Calculated properties

MoSnS4, sheet
functional: DFT-PBEsol
workfunction: 5.70 eV

Ti3PtSi4 (Pm), (001) in-plane biaxial strain of +3%, no out-of-plane cell relaxation
functional: DFT-PBE
mean density of states in a window of roughly ±0.2 eV centred on E_F: 0.660 states/eV per atom
elastic strain energy: 26.74 meV per atom
average in-plane stress (σ_xx + σ_yy)/2 (tensile > 0): 8.822 GPa